DFT-PBEsol gives Re in bcc W at the Σ = 3 symmetric tilt boundary, GB plane (111), rotation axis [1-10] (1 solute atom per 0.70 nm²) (remark: the same calculation in r2SCAN missed its lab check) a segregation energy from a substitutional site in bulk W (negative if bound) (most stable site) of -0.71 eV.